crystal, symmetry, case, theory, remark, result
PbMgSSe, R3m, at 4 GPa, DFT (r2SCAN), -, relative volume change -5.551 %
Ta6V2Pd, Immm, +1.5% uniaxial strain along [010], SevenNet-0 (machine-learned potential), doubtful: it relaxed to a cell whose proportions differ from the given one's by over 8%, "E_strain 0.741 meV per atom; uniaxial stress (+ tensile, − compressive) 0.914 GPa"
CaAl2Sb, P4/mmm, -, rev-vdW-DF2, -, "near-Fermi-level density of states (DOS, window half-width ≈ 0.2 eV) 0.475 states/eV per atom"
Ga4PAsSb2, Amm2, -, DFT (r2SCAN), -, CBM effective mass 0.05 m_e
BaLa2Nb2O9, I4/mmm, -0.5% uniaxial strain along [100], DFT (r2SCAN), -, CBM effective mass 0.45 m_e
PbZn3SSe3, P3m1, -, DFT (PBEsol), -, CBM effective mass 0.74 m_e
PAt3, R-3, -0.75% biaxial strain in the (0001) plane, TASK, -, CBM effective mass 0.34 m_e
MoRh6Sn, P4/mmm, +1% biaxial strain in the (001) plane, DFT (r2SCAN), -, out-of-plane strain normal to (001) -0.984 %